N substituting for O (site 2 of 2) in ScCu2InO4 in P-3m1 (6.25% N) was studied in LDA (remark: doubtful), where its total magnetic moment per cell equals 0.979 Bohr magnetons and its largest local magnetic moment (spin contribution) equals 0.178 Bohr magnetons.
Within revPBE+D3(BJ), V_Cd^× in a sheet of CdF2 (36-site supercell) is found to have a total magnetic moment per cell of 2 Bohr magnetons and a largest local magnetic moment (spin contribution) of 0.157 Bohr magnetons.
Within PBEsol+D3(BJ), H_i^× in β-Li3Sb (32-site supercell) (remark: doubtful) is found to have a total magnetic moment per cell of 0.000 Bohr magnetons and a largest local magnetic moment (spin contribution) of 0.000 Bohr magnetons.
Within LDA, a neutral C vacancy in rhombohedral graphite (C) in R-3m (under -0.75% of biaxial strain in the (0001) plane, 32-atom cell) (remark: doubtful) is found to have a total magnetic moment per cell of 0.438 Bohr magnetons and a largest local magnetic moment (spin contribution) of 0.052 Bohr magnetons.
Within PBE+D3, Li_i^× in novgorodovaite (CaCH2O3Cl) (32-site supercell) is found to have a total magnetic moment per cell of 1 Bohr magnetons and a largest local magnetic moment (spin contribution) of 0.271 Bohr magnetons.
Within PBEsol, B_Ge (site 1 of 3) in SnGe3Si2N8 in Pm (1/6 substitution) (remark: doubtful) is found to have a total magnetic moment per cell of 0.412 Bohr magnetons and a largest local magnetic moment (spin contribution) of 0.091 Bohr magnetons.
Within SCAN, V_Nb^× in NbTaLi2O6 in R3 (40-site supercell) is found to have a total magnetic moment per cell of 5 Bohr magnetons and a largest local magnetic moment (spin contribution) of 0.868 Bohr magnetons.
Within PBE, Hg_Al in AlGaScN3 in I4mm (-2% (001) epitaxial strain, dopant fraction 1/5) (remark: doubtful: the moment doesn't fit the electron count, so bands are partly filled on this k-mesh) is found to have a total magnetic moment per cell of 0.889 Bohr magnetons and a largest local magnetic moment (spin contribution) of 0.114 Bohr magnetons.